Calculated properties

bare NiAl(110), ordered monolayer of C6H6O (R-OH → RO* + ½ H2, R = phenyl), 4.33 molecules per nm², 2 per cell by optB88-vdW on rev-vdW-DF2 geometries (remark: not checked against measurements) → SAM formation energy per molecule vs the unfunctionalized surface and gas-phase precursor (negative if exothermic) -1.41 eV